1. Hf3Zr2S8Te2 in P-3m1, No. 164, phosphorus-on-sulfur substitution (site 1 of 4), 1 of 32 replaced: rVV10 substitution energy 1.80 eV
2. tetragonal LaVO4 in I41/amd, Ta substituting for La, 1 in 6: HSE06 substitution energy 4.55 eV
3. CaIrO3-type MgGeO3, platinum-on-germanium substitution, 1 of 6 replaced: PBEsol substitution energy 3.35 eV
4. RuPtAl4 in R-3m, No. 166, mercury-on-aluminum substitution (4-fold site), 1 of 16 replaced: PET-OMat-S (machine-learned potential) substitution energy 1.77 eV
5. ScBiRu2O6 in R3, No. 146, hafnium-on-scandium substitution, 1 of 4 replaced: r2SCAN+SOC (remark: doubtful: it includes the strain energy of another functional's geometry) substitution energy 0.11 eV
6. Y8CSe3S4 in R-3m, Lu substituting for Y (next to 3 S and 3 Se), 1 in 16: rev-vdW-DF2 (remark: doubtful: it includes the strain energy of another functional's geometry) substitution energy 0.34 eV
7. Ni3S4 in I41/amd, No. 141, manganese-on-nickel substitution (4-fold site), 1 of 12 replaced: PBEsol substitution energy -0.23 eV
8. Hg7STe6 in I-4m2, No. 119, copper-on-mercury substitution (site 4 of 4), 1 of 14 replaced: LDA substitution energy 0.38 eV
9. Cu2HgSnS3Se in Cm, No. 8, chlorine-on-selenium substitution, 1 of 4 replaced: N12 substitution energy 0.19 eV
10. ZrTiTa2Si8 in Pmm2, No. 25, manganese-on-titanium substitution, 1 of 4 replaced: r2SCAN substitution energy 1.91 eV
11. Ba2Se3S in P1, As substituting for Se (site 2 of 3), 1 in 18: PBEsol substitution energy 1.32 eV
12. Zr5Sn3 in P63/mcm, Al substituting for Sn, 1 in 12: HSE06 (remark: doubtful: it includes the strain energy of another functional's geometry) substitution energy 0.48 eV
13. L12 TiIr3, rhodium-on-titanium substitution, 1 of 8 replaced: r2SCAN substitution energy 3.43 eV
14. Ag3PS4 in Pmn21, No. 31, calcium-on-silver substitution (site 2 of 2), 1 of 12 replaced: PET-OMat-S (machine-learned potential) substitution energy -3.05 eV
15. Pb4Sn3Se2Te5 in Cm, No. 8, sodium-on-lead substitution (site 4 of 4), 1 of 12 replaced: vdW-DF3-opt1 substitution energy -0.61 eV
16. MoIrCo3Ni3 in P-4m2, Fe substituting for Ni (next to 4 Co, 4 Ir and 4 Ni), 1 in 12: PBEsol substitution energy -0.22 eV
17. SnGe3 in R-3m, Si substituting for Sn, 1 in 8: PBEsol substitution energy 0.04 eV
18. Magnéli phase Ti6O11, phosphorus-on-oxygen substitution (site 1 of 11), 1 of 22 replaced: SevenNet-l3i5 (machine-learned potential) substitution energy 5.67 eV
19. LaCuPdSb2 in Cmme, No. 67, indium-on-antimony substitution (4-fold site), 1 of 12 replaced: PBEsol substitution energy 0.04 eV
20. Ti2MnSe6 in C2/m, V substituting for Ti, 1 in 6: PET-OMat-S (machine-learned potential) (remark: doubtful: it includes the strain energy of another functional's geometry) substitution energy 1.32 eV
21. Mg2Pd5P2 in P4/mmm, No. 123, silver-on-palladium substitution (14-fold site), 1 of 20 replaced: r2SCAN-L (remark: doubtful: it includes the strain energy of another functional's geometry) substitution energy 0.65 eV
22. Hf3ZrS5Se3 in P3m1, No. 156, vanadium-on-hafnium substitution (site 2 of 3), 1 of 9 replaced: SevenNet-0+D3(BJ) (machine-learned potential) substitution energy 2.71 eV
23. TaNb2MoC2 in P3m1, No. 156, boron-on-carbon substitution (next to 6 Nb), 1 of 8 replaced: optPBE-vdW (remark: doubtful: it includes the strain energy of another functional's geometry) substitution energy 0.62 eV
24. CaHSBr in P63mc, No. 186, chlorine-on-bromine substitution, 1 of 18 replaced: HSE06 substitution energy -0.35 eV
25. HInO2 in P213, Tl substituting for In, 1 in 8: GAM substitution energy 2.26 eV
26. VAl2B2O7 in R32, No. 155, tungsten-on-vanadium substitution, 1 of 4 replaced: PBEsol substitution energy 5.11 eV
27. β-Al2TiO5, zinc-on-aluminum substitution, 1 of 12 replaced: r2SCAN substitution energy 6.35 eV
28. Cs2PtH4 in P42/mnm, No. 136, iron-on-platinum substitution, 1 of 4 replaced: PET-OMat-S+D3(BJ) (machine-learned potential) substitution energy 2.72 eV
29. Sc2PAs in R-3m, No. 166, antimony-on-phosphorus substitution, 1 of 13 replaced: LDA (remark: doubtful: it includes the strain energy of another functional's geometry) substitution energy 1.55 eV
30. Ti3Sn in Pm-3m, No. 221, vanadium-on-tin substitution, 1 of 8 replaced: PBEsol substitution energy 1.25 eV
31. Zn2GaNO2 in Cmc21, Cd substituting for Ga, 1 in 6: LDA (remark: doubtful: it includes the strain energy of another functional's geometry) substitution energy 4.10 eV
32. Cu2ZnGeS2Te2 in Fmm2, No. 42, silicon-on-germanium substitution, 1 of 4 replaced: r2SCAN+D3(BJ) substitution energy -0.41 eV